Compound  Space group  Method  Remark  Formation energy referenced to the Imma phases of NbVAl and NbWAl [meV atom⁻¹]
Al4 Nb4 V3 W1  P2/m, monoclinic  SCAN  doubtful: it includes the strain energy of another functional's geometry  -8.209